Simulation summary

Compound	Space group	Case	Functional	Result
CrBiS2	R-3m, no. 166	-	HISS	largest spin moment on one atom 2.986 μB
Li2CaMgI6	R3	-	PBEsol	mean electron mass 1.16 electron masses
Hf3SnSe7Te	P3m1, no. 156	-	r²SCAN+rVV10	volume 26.3 Å³ per atom
Sn2PtS4Se2	C2/m, no. 12	-	r²SCAN+D3(BJ)	volume 22.8 Å³ per atom
TiPt2S2Se4	P3m1	-	rVV10	theoretical band gap 0.00 eV
FeSi5	I4/mcm, no. 140	(001) in-plane biaxial strain of -2%	r2SCAN	density of states within about 0.4 eV of the Fermi level 0.455 states/eV per atom; energy relative to the unstrained cell 11.03 meV/atom; mean in-plane stress, positive in tension -7.143 GPa
C4H9NO2Se	P-1, no. 2	at 6 GPa	r²SCAN+D3(BJ)	longest distance from C to its first shell of neighbours 1.256 Å; change in volume -17.09 %
FeCoPd4Ni10	C2/m, no. 12	ε_[010] = -0.5%, uniaxial	PBEsol	lattice constant a 5.538 Å; lattice constant b 14.92 Å; lattice constant c 5.110 Å; density 9.982 g/cm³; mean distance to the nearest neighbour 2.450 Å; shortest distance from Ni to its first shell of neighbours 2.419 Å